Calculated properties

formula & symmetry & case & method & remark & result \\
\hline
Mo/Si-terminated tetragonal MoSi2(110) with one Si atom 4.5 Å below the surface replaced by In & - & - & BEEF-vdW on rescaled rev-vdW-DF2 geometries & the same calculation in rev-vdW-DF2 missed its lab check on pure metals & energy change on replacing one silicon atom with indium drawn from gaseous InH3 less 3/2 H2, the removed atom going to solid silicon 0.53 eV \\
rutile GeO2 & P42/mnm & mercury on the germanium site (Hg_Ge), charge 0, spin 1, about D2h symmetry, nucleus: Hg with 6 O at 2.06 to 2.08 Å, part of the defect and with the most spin & HSE06 hybrid DFT & - & site spin magnetisation (Voronoi-cell integration) 0.528 electrons; site-projected net spin of s character (PAW sphere) -0.039 electrons; p-orbital spin population in the atom's PAW sphere -0.042 electrons; atomic d spin population ρ_d (PAW sphere) 0.572 electrons \\
β-Si3N4(0001) with 6.0 NH2 and 6.0 NH per nm² & - & band of the scissor of NH2 bonded to Si (4 modes per cell) at the reacting site before the step N-H* + HfCl4 → N-HfCl3* + HCl, 1.5 nm² cell & r2SCAN+rVV10 & not checked against measurements & infrared band strength per cell for out-of-plane polarisation 130 km/mol \\
thermal ALD of Mo on Mo(111) using Mo(N(CH3)2)4 and O3 & - & doses: 10 Pa for 2 s then 100 Pa for 10 s, with 5 s purges & a mean-field microkinetic model on optB88-vdW//rev-vdW-DF2 (worse than guessing on published processes) & this model missed its lab check; the growth of metal is probably false, as such processes give oxides; the model has no sink for the precursor's carbon, so any that stays limits growth; saturation is unsure, as dense layers rebuild the surface & minimum temperature of the ALD window, scanned from 50 to 400 °C 325 °C \\
amorphous In-Ga-Zn-O (In:Ga:Zn = 3:2:1) & - & O atom (bonded to 2 In and 1 Ga at 1.80 to 2.26 Å), quenched sample no. 6, free of defects & HSE06 on r2SCAN geometries & such values missed their lab check; a learned potential made the glass & ¹⁷O QCC (C_Q) 5.55 MHz \\
H3PO4-induced splitting of In(OH)2(H2O)-NH2 (InN model cluster) at its In–N bond under aqueous conditions & - & 3 additional explicit water molecules, 1 M etchant, alternative to the lowest pathway found, incoming group binds to the metal first & PBE0-D3(BJ)/SMD//B3LYP-D4 & this method missed its lab check; the metal has fewer neighbors than in many solids, so may react far more easily than its film; the metal may hold too few waters; ωB97M-V's barriers on metals are below measured ones & overall free-energy barrier ΔG‡ (25 °C, largest climb from the reactants or any earlier minimum) 67.8 kJ/mol \\
amorphous InGaZnO4 surface model (OH coverage = 6.9 nm⁻²) & - & band of the C-C stretch of CH3 bonded to C (mixed with the rock of CH3 bonded to C; the 2nd highest in wavenumber of 3 such; one mode per cell) at the reacting site before the step O-H* + O-SiH2(NHtBu)* → (O)2SiH2* + tBuNH2 (earlier: SiH2(NHtBu)2 binds at O-H and loses NHtBu as tBuNH2), in-plane cell area of 1.2 nm² & GGA-PBEsol & one small patch, and a learned potential made the glass & mean length of the bonds involved in the stretch 1.529 Å \\
amorphous gallium zinc oxide with an atomic Ga:Zn ratio of 1:5 & - & O atom (neighbours Ga at 1.82 Å (which has 4 O), Zn at 1.94 Å (4 O), Zn at 1.96 Å (4 O)), defect-free quenched configuration #7, spectral broadening 1 eV, measured ZnO peak used as the energy calibration standard & r2SCAN with a full core hole & not checked against measurements; a learned potential made the glass & O K-edge XAS peak cross-section (1st of 4 peaks) 0.89 Mb; O K-edge XANES peak height (absolute cross section, 2nd of 4 peaks) 1.05 Mb; σ_abs at the 3rd of 4 O K-edge peaks 0.41 Mb; O K-edge XAS peak cross-section (peak 4 of 4) 0.38 Mb \\